First-principles data

PET-MAD, by classical dynamics predicts that K2CaI4 in #55 (temperature: 800) has a mean linear thermal expansion coefficient from 300 to 800 K by molecular dynamics with a universal interatomic potential of 48.9 ppm/°C.